{"formula": "freestanding (001)-oriented Hf0.5Zr0.5O2 thin film 6 cation layers thick, cut from the ferroelectric orthorhombic Pca2_1 phase", "case": "c-axis polar, Hf and Zr planes alternating, (1×2) cell, 2 OH⁻ adsorbed at the positive polar face and 2 H⁺ at the negative polar face, 1 Ba substituted for Hf and 1 O vacancy in each 53 Å² cell, dopants in the first cation layer of the positive polar face", "xc": "PBEsol on r²SCAN+rVV10 geometries", "remark": "not checked against measurements; includes a lasting rearrangement of the host", "solution energy per Ba from rock-salt (B1) BaO, precipitating monoclinic HfO2 [eV per Ba]": -1.811}
{"formula": "isolated slab with 6 metal-atom layers built from bulk P42/nmc ZrO2 in the (101) orientation", "case": "3.6 × 3.6 × 5.2 Å cell setting, adsorbate-free, 1 Zr-site Ba dopant(s) and 1 vacant O site(s) per 45 Å² cell, dopants at mid-thickness", "xc": "one-shot HSE06 on r²SCAN+rVV10 orbitals and geometries", "remark": "not checked against measurements; includes the doped film's leaving its phase", "solution energy per Ba from rock-salt (B1) BaO, precipitating monoclinic ZrO2 [eV per Ba]": 0.319}